formula, space group, system, method, remark, result
SnCuPtSc, "F-43m, No. 216", -, HSE06, -, mean density of states in a window of roughly ±0.2 eV centred on EF 0.226 states/eV per atom; ⟨vF⟩ 5.966 10⁵ m/s
NbPd3Au5, Imm2, -, PBEsol, "doubtful: the average over energy may be far from the value at the Fermi level itself, and can even change the other way", mean density of states in a window of roughly ±0.2 eV centred on EF 0.770 states/eV per atom
InGaAsSb, P4/mmm, -, LDA, -, volume per atom 22 Å3/atom
RhNiMnTa, "I-4m2, No. 119", -0.75% uniaxial strain along [001], PBEsol+DMFT, -, largest long-lived d-shell local moment in the paramagnetic state 2.614 μB; maximum equal-time d-shell moment 3.021 μB
HgSc4P4Te, R3m, on the lattice of HgIn4P4Te, AM05, -, calculated minimum vertical band gap 0.967 eV
Au2SrGeO4, "I222, No. 23", -1% uniaxial strain along [010], revPBE0, -, calculated bandgap 2.1 eV
CdZn7Ba2, "P-4m2, No. 115", +2% uniaxial strain along [110], r2SCAN, -, calculated bandgap 0.0 eV
Ge2SnSe2Te2, "C2/m, No. 12", -, rev-vdW-DF2, -, volume per atom 27 Å3/atom
Au3AsS4, Pmn21, -, HSE06, doubtful: it relaxed to a cell whose proportions differ from the given one's by over 8%, calculated minimum vertical band gap 0.594 eV
ZnTi2O4, Fd-3m, -, GFN1-xTB (tight binding), -, mean density of states in a window of roughly ±0.4 eV centred on EF 1.288 states/eV per atom
GaMgF5, "P-1, No. 2", -, PBEsol, -, formation enthalpy -2.9 eV atom⁻¹
Ga3InN4, "R3m, No. 160", on the lattice of InAl3N4, r2SCAN, -, incompressibility 233 GPa
IrV3TiZr, "R3m, No. 160", -, PBEsol, -, formation enthalpy -0.4 eV atom⁻¹
CrPdSe4, "P2/m, No. 10", -, r2SCAN+rVV10, -, volume per atom 20 Å3/atom
WZr8, "I4/mmm, No. 139", -1% biaxial strain in the (001) plane, PBEsol, -, volume per atom 21 Å3/atom
GeH4, "I-43m, No. 217", at 1 GPa, optB88-vdW, -, effective mass of electrons 0.85 m0